First-principles data

Q: What does DFT-PBEsol give for Ag2B2TeS2Se (C2) (remark: doubtful: the cell and its end members may not have kept one structure)?
A: The energy of mixing from Ag2B2S3Se and Ag2B2Te3Se in the C2 structure is -1.008 meV/atom.